Calculated properties

C in Fd-3m, interstitial chlorine, at the lowest point of the migration energy curve
functional: DFT-HSE06
remark: the same calculation in r2SCAN missed its lab check
lowest principal value of the elastic dipole (positive if it expands the crystal) (charge -1, Fermi level at the valence band top): 17.8 eV
middle principal value of the elastic dipole (positive if it expands the crystal) (charge -1, Fermi level at the valence band top): 70.8 eV
highest principal value of the elastic dipole (positive if it expands the crystal) (charge -1, Fermi level at the valence band top): 70.9 eV

Te(tBu)2 adsorbed on α-cristobalite SiO2(101) with 4.9 single silanols per nm², molecular adsorbate, areal density 0.61 nm⁻²
functional: HSE06-D3//r2SCAN+rVV10
remark: the same calculation in r2SCAN+rVV10 missed its lab check
adsorption energy (negative if bound): -0.97 eV

an interstitial O2 molecule in amorphous In-Ga-Zn oxide (In:Ga:Zn = 10:1:1), at a site beside a void where it rests at charge 0 as a triplet O2 molecule, with O bonded to In at 2.61 Å, and O bonded to Zn at 2.40 Å
functional: HISS
remark: a learned potential made the glass; not checked against measurements, and a related check on crystals missed; one site in one model
transition level below conduction band (0/-2): 0.97 eV
transition level below conduction band (0/-1): 1.05 eV
transition level below conduction band (-1/-2): 0.90 eV

gas-phase reaction HfCpH3 → HfCpH2 + H
functional: a collision-limit estimate on ωB97M(2)//PBE0-D3(BJ)
remark: not checked against measurements
log10 of an upper bound on the high-pressure rate constant in s⁻¹ (200 °C): -18.7
log10 of an upper bound on the high-pressure rate constant in s⁻¹ (300 °C): -12.3
log10 of an upper bound on the high-pressure rate constant in s⁻¹ (400 °C): -7.8

gas-phase oxidative addition Ru(cymene) + SiH2Cl2 → RuH(SiHCl2)(cymene), cymene: p-cymene
functional: ωB97X-D3(BJ)
Hirshfeld charge on the Ru in the product: 0.16 e

EtCpH/Rh(211), EtCpH: 1-ethylcyclopentadiene
functional: detailed balance with unit sticking on r2SCAN+rVV10//rev-vdW-DF2
remark: the same calculation in rev-vdW-DF2 missed its lab check on binding energies; the slab's lower magnetic state isn't used
log10 of the desorption rate constant in s⁻¹ (200 °C): -16.8
log10 of the desorption rate constant in s⁻¹ (300 °C): -10.6
log10 of the desorption rate constant in s⁻¹ (400 °C): -6.3

a-HfO2 with a surface OH coverage of 6.7 per nm², reaction O-H* + MoCl5 → O-MoCl4* + HCl at a full inhibitor layer of 3-hexyne (bound by hexyne + H* → C6H11*; 2.5 per nm²), less one molecule per cell,, simulation cell cross-section 1.19 nm²
functional: HSE06-D3(BJ)//r2SCAN+rVV10
remark: not checked against measurements; one patch of a glass that a learned potential made
reaction energy (from the separated reactants to the separated products): -1.65 eV

substitutional P (Ni site) at the (011) twin boundary of NiSi in the MnP structure, 3.01 solute atoms/nm²
functional: DFT-r2SCAN
remark: the solute changed the boundary's structure
shortest P-Si distance: 2.26 Å
shortest P-Ni distance: 2.35 Å
Bader charge of the P solute: -1.29 e
expansion normal to the boundary, relative to the clean one: 0.35 Å

4H-SiC in P63mc, silicon monovacancy adjacent to a titanium substitutional on silicon, 4H polytype, charge -3, spin 1/2, on the hexagonal site of Si and the quasi-cubic site of Si, about C1 symmetry, nucleus: C with 3 Si at 1.83 Å, with the most spin
functional: r2SCAN on HSE06 geometries
net spin on the atom (in its Voronoi cell): 0.673 electrons

CH3OH* → CH2OH* + H* on Mo(110) precovered with 10.7 F/nm², cell cross-section 1.12 nm^2
functional: RPBE//rev-vdW-DF2
remark: the layer rearranges into a higher form than its reference, and a lower one may exist; the layer has a lower arrangement that the search missed; the barrier may be too high, as the path starts above the reactants' lowest state; counts from the reactant's rearranged layer; the top may be too high, as its layer is in a higher form than the reactant's
reverse activation barrier from the separately adsorbed products: 1.56 eV

amorphous indium-gallium oxide (3:1 In:Ga), In atom (bonded to 6 O at 2.08 to 2.24 Å), no defects, quench #3
functional: r2SCAN with semicore states
remark: such values missed their lab check, which had only other elements; a learned potential made the glass
quadrupole coupling C_Q of ¹¹⁵In: -199 MHz

bare MgO (100) substrate, Si atom (bonded to 3 Cl and Si) of intact adsorbed Si2Cl6, adsorbate coverage of 0.71 per nm²
functional: HSE06 ΔSCF on r2SCAN+rVV10 geometries
remark: not checked against measurements; a bond of the surface opens
core-level Si 2p3/2 binding-energy shift (relative to Si bonded to 3 Cl and Si in gaseous Si2Cl6): -2.06 eV